First-principles data

Crystal & Space group & Method & Remark & Result \\
\hline
HfTiCoCu & F-43m & r2SCAN & - & average QTAIM atomic volume of Hf 14.3 Å^3; average QTAIM atomic volume of Ti 11.0 Å^3; average QTAIM atomic volume of Co 18.4 Å^3; average QTAIM atomic volume of Cu 17.1 Å^3 \\
orthorhombic VRhPd2 & No. 59 & r2SCAN & - & bulk resistivity times mean free path along the axis where the product is largest 36.4 ×10⁻¹⁶ Ω m² \\
triclinic C24H32N10O10Zn & No. 2 & r²SCAN+rVV10 & - & 2p-projected electron count per N site in the occupied bands 3.7; N 2p-band center vs. VBM (occupied states) -5.26 eV; 1s-projected electron count per H site in the occupied bands 0.6; H 1s-band center vs. VBM (occupied states) -7.15 eV \\
orthorhombic La3NiGa2 & No. 62 & r2SCAN & - & electric field gradient Vzz at Ni 7.73 ×10²¹ V/m²; Ni quadrupolar asymmetry parameter ηQ 0.05; unsigned quadrupole coupling constant (QCC) of Ni 30.3 MHz; highest-frequency Ni NQR line 15.1 MHz \\
hexagonal LaPdAg & No. 189 & r2SCAN & - & computed band-gap energy 0.00 eV \\
orthorhombic Sc2PdZn5 & No. 63 & r2SCAN & - & perceptual lightness L* 81; CIELAB red-green coordinate a* 1; CIELAB b* (+ yellow, − blue) 7; CIELAB chroma 7 \\
hexagonal Y3IrIn3Ge2 & No. 189 & r2SCAN & - & reflectance at 450 nm 52 %; reflectance at 550 nm 51 %; reflectance at 633 nm 52 %; reflectance at 650 nm 52 % \\
SrPtAuGa2 & P4/nmm & r2SCAN & - & interband ε2 at 0.5 eV 71; interband ε2 at 0.75 eV 57; interband ε2 at 1 eV 36; interband ε2 at 1.25 eV 28; interband ε2 at 1.5 eV 28; interband ε2 at 2 eV 15 \\
triclinic C20H18B2N2O12 & No. 2 & r²SCAN+rVV10 & - & E_above_hull 205 meV/atom; cohesive energy Ec 5.27 eV/atom; mass density 1.68 g/cc \\
monoclinic NaP4N7 & No. 15 & r²SCAN shifted to the HSE06 gap & - & long-wavelength refractive index 1.95; electronic contribution to the dielectric constant 3.81; index of refraction n for 589 nm light 1.98; birefringence in the long-wavelength limit 0.040; refractive-index anisotropy at 589 nm 0.044; constringence 46 \\
triclinic NaLiB2N2H10 & No. 2 & r2SCAN & - & bulk modulus B 16 GPa \\
cubic PrAg2In & No. 225 & r2SCAN & - & reflectance at 450 nm 47 %; reflectance at 550 nm 57 %; reflectance at 633 nm 56 %; reflectance at 650 nm 55 % \\
monoclinic Cs2PbCu2Cl6 & No. 12 & r²SCAN+rVV10 shifted to the HSE06 gap & - & long-wavelength refractive index 1.86; electronic contribution to the dielectric constant 3.48; index of refraction n for 589 nm light 1.93; birefringence in the long-wavelength limit 0.058; refractive-index anisotropy at 589 nm 0.072; constringence 17 \\
trigonal MgSn4As5 & No. 156 & r²SCAN+rVV10 & - & atomic volume 30.7 Å³/atom \\
triclinic C26H38N6S2 & No. 2 & r²SCAN+rVV10 & - & single-crystal elastic constant C44 6.9 GPa; single-crystal elastic constant C55 9.0 GPa; single-crystal elastic constant C66 8.1 GPa; single-crystal elastic constant C14 0.2 GPa; single-crystal elastic constant C15 -1.9 GPa; single-crystal elastic constant C16 4.4 GPa \\
rhombohedral Cs3Y3PuO8 & No. 166 & r²SCAN+U & - & 5p-projected electron count per Cs site in the occupied bands 5.9; Cs 5p-band center vs. VBM (occupied states) -8.76 eV; 4d-projected electron count per Y site in the occupied bands 1.2; Y 4d-band center vs. VBM (occupied states) -2.77 eV; 6d-projected electron count per Pu site in the occupied bands 1.5; Pu 6d-band center vs. VBM (occupied states) -3.23 eV \\
trigonal BaPtV2O8 & No. 147 & r2SCAN & - & electron mass m* in the basal (ab) plane 2.9 m0; conduction-band effective mass along c 30 m0 \\
rhombohedral BiZnIn2O6 & No. 146 & r2SCAN & - & B/G 2.86; P-wave velocity VP 5.40 km/s; vt 2.64 km/s; Debye sound velocity vD 2.96 km/s; Debye temperature 377 K; minimum lattice thermal conductivity 1.1 W/(m·K) \\
tetragonal Ti3Ge2 & No. 127 & r2SCAN & - & heat of formation -0.70 eV/atom \\
triclinic C24H44Cu2O10 & No. 2 & r²SCAN+rVV10 shifted to the HSE06 gap & - & refractive index at 589 nm in a direction 38° from the b axis 1.53; refractive index (589 nm, 39° from c) 1.55; refractive index at 589 nm in a direction 18° from the a axis 1.56 \\
trigonal BaGaSb & No. 156 & r²SCAN+rVV10 & - & mean Bader charge on barium atoms 1.23 e; mean Bader charge on gallium atoms -0.22 e; mean Bader charge on antimony atoms -1.01 e \\
rhombohedral CuCo3S8 & No. 148 & r2SCAN & metallic, and in good metals electrons carry most of the heat & B/G 2.05; P-wave velocity VP 6.15 km/s; vt 3.34 km/s; Debye sound velocity vD 3.73 km/s; Debye temperature 455 K; minimum lattice thermal conductivity 1.2 W/(m·K) \\
tetragonal ordered Ta0.5Nb2.5Mo2 & No. 123 & r2SCAN & - & unscreened intraband plasma energy 7.21 eV; minimum unscreened plasma energy over polarizations 6.27 eV; energy of the lowest plasmon mode 11.39 eV; Q_LSP (−ε′/ε″) at 633 nm 0.18; opaque-surface solar absorptance α_sol 32 %; visible transmittance T_vis at a film thickness of 10 nm 19 % \\
tetragonal Ra2SrSc2O6 & No. 139 & r2SCAN & - & heat of formation -3.28 eV/atom \\